Relaxed structures from a DFT study of In on Cd's site at the Te core of the 30° Shockley partial in CdTe (F-43m)

They can include metastable forms and reference structures, such as a clean host or a free molecule. Learned potentials proposed many of the starting structures, and made any amorphous part.

The defect in the dipole's cell (Cd287InTe288), relaxed in r2SCAN:
576
Lattice="24.8616 -22.7179 1.0841 23.4425 22.7179 -1.3517 0 0 18.5481" pbc="T T T"
Te 14.401 10.806 -0.662
Cd 33.176 11.864 -0.67
Te 30.517 10.885 -0.554
Te 19.813 7.055 -0.485
Te 27.887 7.085 -0.454
Cd 30.543 8.058 -0.53
Te 22.477 10.843 -0.487
Cd 17.085 11.755 -0.55
Cd 25.153 11.799 -0.49
Te 17.121 14.614 -0.549
Te 25.171 14.639 -0.466
Cd 19.811 15.554 -0.473
Cd 27.846 15.607 -0.511
Cd 27.962 4.254 -0.357
Cd 22.492 8 -0.446
Te 19.878 18.405 -0.392
Te 27.891 18.442 -0.427
Cd 22.57 19.373 -0.375
Te 30.877 -0.512 -0.129
Cd 25.523 0.466 -0.138
Cd 33.49 0.513 -0.128
Cd 17.478 0.412 -0.042
Te 20.361 -4.256 0.124
Cd 31.104 -3.352 0.109
Cd 23.025 -3.315 0.06
Te 36.62 -4.215 0.207
Te 17.763 -8.028 0.345
Cd 36.6 -7.098 0.326
Cd 15.043 -3.318 0.342
Cd 12.412 -7.107 0.603
Cd 39.329 -3.386 0.607
Te 9.731 -8.036 0.725
Te 12.392 -4.299 0.653
Cd 7.124 -3.294 0.834
Te 7.234 -0.457 0.947
Te 39.592 -0.507 0.905
Te 47.589 -0.499 0.852
Cd 44.941 0.468 0.913
Cd 4.593 0.501 1.079
Te 4.87 3.332 1.325
Cd 7.579 4.27 1.331
Cd 39.953 4.379 1.321
Te 7.65 7.112 1.442
Te 39.928 7.183 1.405
Cd 37.233 0.758 1.567
Te 13.15 3.168 1.642
Te 37.252 3.515 1.636
Cd 10.366 7.977 1.559
Cd 34.538 8.131 1.625
Te 34.532 10.943 1.64
Cd 13.07 11.784 1.645
Te 15.761 7.026 1.744
Cd 15.848 4.176 1.809
Te 31.901 7.116 1.785
Cd 18.446 7.975 1.826
Te 18.442 10.828 1.776
Te 26.505 10.865 1.828
Cd 21.124 11.774 1.829
Cd 29.173 11.831 1.77
Te 21.153 14.622 1.845
Te 29.18 14.663 1.801
Te 21.273 3.3 1.941
Cd 31.94 4.294 1.869
Te 23.861 7.079 1.879
Cd 26.532 8.03 1.862
Cd 23.835 15.58 1.856
Te 23.893 18.422 1.937
Cd 26.574 19.4 1.9
Te 29.313 3.291 1.968
Cd 23.943 4.242 1.973
In 13.58 0.339 2.077
Te 26.873 -0.492 2.192
Te 34.871 -0.505 2.203
Cd 21.534 0.478 2.178
Cd 29.525 0.465 2.175
Te 18.888 -0.495 2.251
Cd 24.398 -18.444 2.44
Te 24.384 -4.258 2.383
Te 32.495 -4.271 2.443
Cd 27.055 -3.326 2.375
Te 21.714 -19.42 2.512
Te 24.47 -15.608 2.527
Cd 27.156 -14.657 2.501
Te 27.176 -11.816 2.525
Cd 29.862 -10.886 2.541
Te 21.785 -8.029 2.543
Te 29.851 -8.038 2.496
Cd 24.459 -7.093 2.485
Cd 35.186 -3.374 2.49
Cd 19.034 -3.323 2.454
Cd 19.174 -14.614 2.62
Te 35.247 -11.878 2.625
Cd 21.824 -10.859 2.568
Cd 32.541 -7.132 2.552
Te 16.385 -4.288 2.63
Te 19.144 -11.794 2.664
Te 37.946 -8.063 2.659
Cd 16.423 -7.112 2.678
Cd 13.771 -10.855 2.846
Te 13.752 -8.039 2.91
Cd 40.642 -7.159 2.851
Te 40.698 -4.293 2.924
Cd 11.126 -3.354 3.003
Cd 43.41 -3.368 3.013
Cd 8.407 -7.084 3.054
Te 8.434 -4.256 3.138
Te 43.593 -0.518 3.221
Cd 40.98 0.513 3.229
Cd 8.55 0.573 3.223
Te 11.191 -0.506 3.348
Te 3.271 -0.476 3.391
Cd 0.619 0.481 3.446
Te 41.184 3.319 3.623
Te 8.954 3.354 3.655
Cd 38.589 8.119 3.737
Cd 11.709 4.181 3.91
Te 11.709 7.034 3.896
Te 35.902 7.216 3.934
Cd 35.857 4.419 3.968
Te 14.409 10.824 3.979
Cd 33.18 11.873 3.968
Cd 14.404 7.958 4.061
Cd 30.546 8.062 4.106
Te 30.521 10.889 4.083
Cd 17.093 11.764 4.092
Cd 25.158 11.806 4.148
Te 17.124 14.622 4.089
Cd 27.849 15.613 4.127
Te 17.238 3.295 4.174
Te 33.287 3.32 4.195
Te 19.823 7.076 4.159
Te 27.89 7.088 4.181
Cd 22.503 8.012 4.194
Te 22.481 10.853 4.151
Te 25.174 14.644 4.171
Cd 19.815 15.557 4.165
Te 19.879 18.407 4.245
Te 27.897 18.449 4.207
Te 25.308 3.298 4.303
Cd 19.918 4.238 4.257
Cd 27.963 4.256 4.279
Cd 22.572 19.373 4.263
Te 14.922 -0.463 4.524
Te 22.875 -0.482 4.508
Te 30.876 -0.51 4.509
Cd 25.529 0.47 4.501
Cd 33.489 0.513 4.51
Cd 17.596 0.5 4.566
Cd 28.405 -18.442 4.734
Te 28.421 -4.264 4.705
Cd 23.036 -3.313 4.699
Cd 31.102 -3.35 4.746
Te 25.712 -19.404 4.753
Cd 20.426 -18.433 4.838
Te 28.488 -15.6 4.817
Cd 25.833 -10.874 4.843
Te 25.807 -8.034 4.808
Cd 28.487 -7.108 4.808
Te 20.377 -4.263 4.774
Te 36.62 -4.217 4.843
Te 20.469 -15.604 4.931
Cd 31.183 -14.669 4.852
Cd 23.15 -14.649 4.851
Te 23.153 -11.814 4.884
Te 31.213 -11.82 4.863
Cd 33.915 -10.923 4.944
Te 33.916 -8.055 4.879
Cd 20.44 -7.092 4.866
Cd 15.018 -3.312 4.922
Cd 17.804 -10.861 4.994
Te 17.773 -8.04 4.99
Cd 36.599 -7.1 4.961
Te 15.123 -11.785 5.151
Cd 12.419 -7.093 5.248
Cd 39.329 -3.387 5.243
Te 12.39 -4.275 5.344
Te 9.738 -8.026 5.365
Cd 7.131 -3.287 5.474
Te 39.592 -0.507 5.541
Te 47.586 -0.5 5.488
Cd 44.938 0.47 5.55
Te 7.28 -0.45 5.564
Cd 4.628 0.498 5.706
Cd 12.499 0.342 5.884
Te 4.887 3.33 5.959
Cd 7.604 4.253 5.999
Cd 39.953 4.379 5.958
Te 39.929 7.182 6.043
Te 7.663 7.102 6.084
Cd 37.233 0.758 6.204
Te 13.047 3.181 6.207
Cd 10.383 7.957 6.241
Te 37.252 3.515 6.273
Cd 34.538 8.133 6.262
Te 34.533 10.945 6.276
Cd 13.065 11.792 6.284
Te 15.745 6.977 6.386
Te 31.901 7.117 6.422
Te 18.437 10.815 6.415
Cd 29.172 11.827 6.407
Te 29.174 14.657 6.439
Cd 15.767 4.095 6.471
Cd 31.939 4.295 6.506
Te 23.866 7.079 6.516
Cd 18.419 7.957 6.47
Cd 26.535 8.029 6.499
Te 26.504 10.864 6.465
Cd 21.118 11.768 6.468
Te 21.152 14.617 6.483
Cd 23.834 15.579 6.494
Cd 26.579 19.4 6.538
Te 21.284 3.3 6.591
Te 29.312 3.292 6.605
Cd 23.95 4.242 6.615
Te 23.896 18.422 6.574
Te 26.873 -0.491 6.832
Te 34.871 -0.505 6.84
Cd 21.525 0.471 6.813
Cd 29.525 0.465 6.814
Te 18.879 -0.478 6.891
Te 24.384 -4.256 7.027
Cd 27.056 -3.325 7.015
Te 21.713 -19.419 7.149
Cd 24.396 -18.444 7.077
Cd 27.154 -14.656 7.137
Te 29.851 -8.037 7.132
Cd 24.458 -7.092 7.125
Te 32.495 -4.269 7.078
Cd 35.187 -3.375 7.126
Cd 19 -3.31 7.071
Te 24.469 -15.607 7.164
Te 27.175 -11.814 7.161
Cd 21.825 -10.857 7.208
Cd 29.862 -10.884 7.177
Te 21.784 -8.027 7.187
Cd 32.54 -7.129 7.184
Te 16.354 -4.259 7.246
Cd 19.175 -14.617 7.26
Te 35.25 -11.889 7.272
Te 19.147 -11.797 7.306
Te 37.945 -8.057 7.296
Cd 16.419 -7.073 7.299
Cd 13.772 -10.848 7.48
Te 13.757 -8.034 7.548
Cd 40.643 -7.156 7.488
Te 40.698 -4.291 7.561
Cd 43.41 -3.367 7.649
Cd 8.4 -7.088 7.695
Cd 11.066 -3.232 7.673
Te 8.415 -4.268 7.781
Te 43.593 -0.517 7.858
Cd 8.633 0.44 7.904
Cd 40.979 0.514 7.866
Te 3.282 -0.475 8.012
Cd 0.628 0.48 8.075
Te 11.219 -0.499 8.164
Te 8.933 3.284 8.312
Te 41.184 3.319 8.261
Cd 38.588 8.121 8.373
Cd 11.696 4.048 8.548
Cd 35.857 4.419 8.604
Te 11.713 6.952 8.556
Te 35.902 7.217 8.571
Te 14.404 10.818 8.611
Cd 33.178 11.867 8.605
Cd 14.382 7.95 8.683
Cd 30.544 8.058 8.744
Te 30.518 10.885 8.721
Cd 17.088 11.761 8.725
Te 17.123 14.62 8.725
Te 17.211 3.232 8.806
Te 33.287 3.319 8.832
Te 19.818 7.059 8.791
Te 27.889 7.086 8.82
Cd 22.495 8.003 8.828
Te 22.479 10.846 8.787
Cd 25.155 11.801 8.785
Te 25.17 14.64 8.808
Cd 19.813 15.557 8.801
Cd 27.845 15.61 8.764
Te 27.891 18.444 8.848
Te 25.31 3.296 8.944
Cd 19.866 4.213 8.883
Cd 27.964 4.254 8.918
Te 19.879 18.408 8.881
Cd 22.572 19.375 8.898
Te 14.865 -0.55 8.963
Te 22.866 -0.48 9.148
Te 30.876 -0.512 9.147
Cd 25.521 0.467 9.139
Cd 33.489 0.512 9.147
Cd 17.451 0.381 9.225
Te 28.423 -4.266 9.343
Cd 23.018 -3.312 9.335
Te 25.714 -19.404 9.387
Cd 28.409 -18.444 9.363
Te 28.488 -15.602 9.45
Te 25.808 -8.034 9.446
Cd 28.489 -7.11 9.447
Te 20.354 -4.249 9.401
Cd 31.104 -3.353 9.385
Cd 20.426 -18.433 9.477
Cd 31.182 -14.667 9.481
Cd 23.152 -14.649 9.489
Te 23.154 -11.815 9.523
Te 31.213 -11.818 9.497
Cd 25.835 -10.874 9.481
Te 33.915 -8.044 9.514
Cd 20.429 -7.077 9.503
Te 36.62 -4.214 9.481
Te 20.471 -15.604 9.571
Cd 33.911 -10.907 9.574
Cd 17.8 -10.849 9.627
Te 17.763 -8.028 9.615
Cd 36.601 -7.097 9.6
Cd 15.039 -3.245 9.612
Te 15.122 -11.783 9.787
Cd 12.413 -7.085 9.884
Cd 39.33 -3.385 9.881
Te 9.736 -8.035 10
Te 12.4 -4.285 9.957
Cd 7.124 -3.285 10.117
Te 47.592 -0.498 10.12
Te 7.227 -0.452 10.228
Te 39.592 -0.506 10.179
Cd 44.943 0.469 10.184
Cd 4.589 0.503 10.353
Te 4.871 3.333 10.598
Cd 7.587 4.258 10.612
Cd 39.953 4.379 10.595
Te 7.655 7.106 10.716
Te 39.928 7.183 10.678
Cd 37.233 0.758 10.841
Cd 10.37 7.982 10.836
Te 13.124 3.179 10.899
Te 37.252 3.515 10.91
Cd 34.537 8.128 10.9
Te 34.531 10.94 10.914
Cd 13.07 11.788 10.92
Te 15.766 7.039 11.015
Cd 29.172 11.829 11.043
Cd 15.779 4.179 11.066
Cd 31.939 4.292 11.144
Te 31.9 7.114 11.06
Cd 18.447 7.981 11.1
Cd 26.531 8.028 11.136
Te 18.445 10.834 11.05
Te 26.503 10.863 11.102
Cd 21.126 11.777 11.103
Te 21.154 14.624 11.12
Te 29.177 14.66 11.075
Cd 23.835 15.582 11.13
Te 21.271 3.3 11.217
Te 29.312 3.29 11.244
Cd 23.938 4.241 11.248
Te 23.861 7.078 11.153
Te 23.891 18.423 11.211
Cd 26.573 19.401 11.174
Cd 13.6 0.314 11.268
Te 18.874 -0.486 11.533
Te 26.869 -0.492 11.47
Te 34.871 -0.506 11.477
Cd 21.515 0.475 11.454
Cd 29.521 0.463 11.451
Cd 27.05 -3.326 11.65
Cd 24.4 -18.445 11.712
Te 24.378 -4.256 11.659
Te 32.496 -4.273 11.717
Cd 19.009 -3.31 11.726
Te 21.715 -19.419 11.785
Te 24.473 -15.608 11.801
Cd 27.16 -14.659 11.774
Te 27.178 -11.817 11.798
Cd 21.821 -10.854 11.842
Cd 29.866 -10.888 11.815
Te 21.78 -8.025 11.818
Te 29.852 -8.04 11.771
Cd 24.454 -7.091 11.76
Cd 32.543 -7.135 11.828
Cd 35.187 -3.375 11.765
Cd 19.173 -14.611 11.895
Te 35.248 -11.872 11.9
Te 19.142 -11.791 11.94
Te 37.947 -8.058 11.933
Cd 16.418 -7.1 11.944
Te 16.37 -4.287 11.89
Cd 13.77 -10.856 12.118
Cd 40.643 -7.157 12.125
Te 13.752 -8.043 12.183
Te 40.699 -4.291 12.198
Cd 8.404 -7.083 12.325
Cd 43.411 -3.367 12.286
Cd 11.112 -3.287 12.298
Te 8.434 -4.262 12.413
Te 43.595 -0.517 12.493
Cd 8.567 0.539 12.526
Cd 40.981 0.514 12.503
Te 11.179 -0.479 12.58
Te 3.265 -0.475 12.664
Cd 0.615 0.481 12.719
Te 8.949 3.342 12.935
Te 41.184 3.319 12.897
Cd 38.589 8.117 13.011
Cd 11.713 4.182 13.139
Cd 35.857 4.418 13.242
Te 11.704 7.042 13.177
Te 35.902 7.215 13.209
Cd 33.177 11.867 13.241
Cd 14.398 7.959 13.325
Te 14.409 10.827 13.253
Te 17.216 3.283 13.423
Te 19.82 7.07 13.431
Cd 30.543 8.058 13.38
Te 22.479 10.85 13.425
Te 30.518 10.885 13.357
Cd 17.093 11.765 13.365
Cd 25.156 11.803 13.422
Te 17.124 14.623 13.363
Te 25.171 14.641 13.445
Cd 19.815 15.558 13.44
Cd 27.846 15.61 13.4
Te 33.287 3.318 13.47
Cd 19.888 4.228 13.522
Te 27.887 7.084 13.456
Cd 22.498 8.008 13.468
Te 19.878 18.408 13.52
Te 27.891 18.444 13.481
Cd 22.571 19.373 13.538
Te 25.305 3.295 13.577
Cd 27.96 4.253 13.553
Te 14.899 -0.5 13.787
Te 22.861 -0.481 13.788
Te 30.876 -0.511 13.783
Cd 17.522 0.477 13.843
Cd 25.516 0.466 13.777
Cd 33.489 0.512 13.784
Te 25.71 -19.404 14.027
Cd 28.404 -18.442 14.005
Te 20.364 -4.258 14.046
Te 28.42 -4.266 13.977
Cd 31.102 -3.351 14.019
Cd 23.025 -3.311 13.974
Cd 20.427 -18.432 14.111
Te 28.491 -15.6 14.091
Cd 31.19 -14.673 14.124
Cd 23.151 -14.649 14.123
Te 31.215 -11.823 14.138
Cd 25.833 -10.874 14.115
Te 25.806 -8.035 14.08
Cd 20.432 -7.085 14.141
Cd 28.487 -7.109 14.081
Te 36.621 -4.217 14.118
Te 20.469 -15.603 14.204
Te 23.152 -11.814 14.156
Cd 33.918 -10.927 14.223
Te 33.917 -8.058 14.155
Cd 36.599 -7.101 14.237
Cd 15.015 -3.284 14.19
Cd 17.801 -10.852 14.269
Te 17.764 -8.031 14.264
Te 15.123 -11.787 14.424
Cd 12.411 -7.095 14.514
Cd 39.33 -3.387 14.517
Te 9.732 -8.034 14.636
Te 12.391 -4.285 14.609
Cd 7.126 -3.293 14.738
Te 7.246 -0.457 14.849
Te 39.593 -0.507 14.815
Te 47.585 -0.499 14.764
Cd 44.937 0.469 14.824
Cd 4.606 0.502 14.988
Cd 12.456 0.297 15.07
Te 4.878 3.331 15.234
Cd 39.954 4.378 15.232
Cd 7.598 4.25 15.259
Te 39.929 7.182 15.317
Te 7.661 7.099 15.364
Cd 37.234 0.758 15.478
Te 13.04 3.151 15.452
Te 37.253 3.515 15.548
Cd 10.384 7.947 15.523
Cd 34.537 8.13 15.536
Te 34.532 10.942 15.55
Cd 13.064 11.788 15.559
Cd 15.744 4.089 15.703
Te 15.742 6.973 15.653
Te 31.9 7.115 15.696
Cd 18.415 7.953 15.738
Te 18.435 10.811 15.688
Te 26.503 10.862 15.739
Cd 21.116 11.765 15.741
Cd 29.171 11.827 15.68
Te 29.174 14.657 15.712
Cd 31.938 4.293 15.78
Te 23.862 7.075 15.79
Cd 26.532 8.026 15.773
Te 21.15 14.615 15.758
Cd 23.832 15.577 15.768
Te 23.893 18.42 15.849
Cd 26.576 19.397 15.811
Te 21.274 3.296 15.855
Te 29.311 3.29 15.879
Cd 23.942 4.238 15.886
Te 26.872 -0.493 16.104
Te 34.872 -0.506 16.114
Cd 21.505 0.468 16.093
Cd 29.523 0.464 16.087
Te 18.855 -0.481 16.172
Te 24.383 -4.258 16.297
Cd 27.054 -3.327 16.287
Te 21.712 -19.419 16.422
Cd 24.395 -18.444 16.35
Te 24.469 -15.608 16.436
Cd 27.154 -14.657 16.408
Te 27.175 -11.815 16.434
Cd 29.862 -10.885 16.448
Te 29.851 -8.037 16.405
Cd 24.457 -7.093 16.397
Te 32.495 -4.27 16.351
Cd 35.187 -3.375 16.4
Cd 18.999 -3.311 16.351
Cd 19.174 -14.615 16.533
Cd 21.824 -10.858 16.48
Te 21.783 -8.029 16.457
Cd 32.54 -7.13 16.458
Te 16.348 -4.257 16.521
Te 35.251 -11.898 16.554
Te 19.145 -11.795 16.579
Te 37.944 -8.06 16.572
Cd 16.414 -7.074 16.58
Cd 13.772 -10.855 16.753
Te 13.754 -8.041 16.816
Cd 40.641 -7.158 16.763
Te 40.697 -4.292 16.835
Cd 43.409 -3.368 16.924
Cd 11.065 -3.219 16.909
Cd 8.401 -7.086 16.963
Te 8.418 -4.266 17.049
Te 43.592 -0.517 17.133
Cd 40.979 0.513 17.141
Cd 8.637 0.42 17.158
Te 3.272 -0.477 17.296
Te 11.232 -0.489 17.423
Cd 0.62 0.48 17.354
Te 41.184 3.318 17.535
Te 8.912 3.269 17.586
Cd 38.589 8.12 17.648
Cd 11.665 4.02 17.747
Te 11.718 6.921 17.842
Te 35.902 7.217 17.845
Cd 35.857 4.419 17.878
Cd 14.384 7.938 17.949
Te 17.204 3.238 18.061
Te 33.287 3.319 18.106
Te 25.308 3.295 18.215
Cd 19.872 4.21 18.151
Te 14.854 -0.563 18.336
Te 22.867 -0.483 18.418
Cd 28.404 -18.443 18.637
Te 28.423 -4.266 18.615
Te 25.71 -19.404 18.663
Te 28.483 -15.601 18.726
Te 25.809 -8.036 18.717
Cd 28.489 -7.11 18.719
Cd 20.426 -18.434 18.75
Te 20.47 -15.605 18.843
Cd 23.152 -14.651 18.762
Cd 31.175 -14.664 18.752
Te 23.154 -11.816 18.794
Te 31.21 -11.815 18.772
Cd 25.835 -10.875 18.754
Cd 33.909 -10.907 18.848
Te 33.914 -8.045 18.789
Cd 20.434 -7.085 18.776
Cd 17.8 -10.851 18.902
Te 15.121 -11.783 19.062
